Calculated properties

Formula  Space group  System  Theory  Theoretical E_g [eV]
trigonal Rb₂PtC₆N₆  P3̄1m  in the unit cell of K₂PtC₆N₆  evGW@r2SCAN  10.36
Zr2Hf2PtSe10  P3m1  -0.75% uniaxial strain along [11-20]  HSE06  0.64
monoclinic Al₄B₂N₄AsP  Cm  in the unit cell of Ga₄B₂N₄AsP  HSE06  1.54
orthorhombic Zr₃Nb₃Ir₂  Pmm2  -  r2SCAN  0.00
triclinic C₁₆H₁₀O₄S₁₀  P1̄  external pressure of 2 GPa  TPSSh  1.18
orthorhombic CaCu₂O₃  Pmmn  under biaxial strain of -1% in the (001) plane  optB86b-vdW  0.00
trigonal Nb₃MoAl₂C₂  P3m1  -  HSE06  0.00
tetragonal BeHg₄Se₅  I4̄  -  WC  0.00
cubic Cu₂MnGa  Fm3̄m  -  LDA  0.00
TiSn2O6  P-31m  P-31m order with 67% unlike pairs  MS0  2.90
monoclinic K₂H₂Te  C2/c  -  evGW0@r2SCAN  5.48
ilmenite-type ZnSiO3  R-3  +3.6% uniaxial strain along [0001]  HSE06  5.46